First-principles data

RPBE run on bcc K, (111) surface plane, thickness t = 13.6 Å (remark: doubtful: it includes the strain energy of another functional's geometry) finished: surface energy = 0.12 J/m2; vs measured: K (bcc, Im-3m): mean surface energy 0.149 J/m²